Simulation summary

Compound  Symmetry  Case  Theory  Remark  ¹¹⁵In isotropic hyperfine constant [MHz]  Anisotropic ¹¹⁵In hyperfine interaction constant b (A∥ = a + 2b) [MHz]
bixbyite In2O3  Ia-3  Ga on In's site next to interstitial F, charge 0, spin 1/2, on the In site with 6 O at a mean 2.18 Å, about C1 symmetry, nucleus: In with 6 O at 2.13 to 2.24 Å, 3.47 Å from the atom with the most spin  PBEsol on HSE06 geometries  the isotropic part lacks core polarization  -25.1  -0.71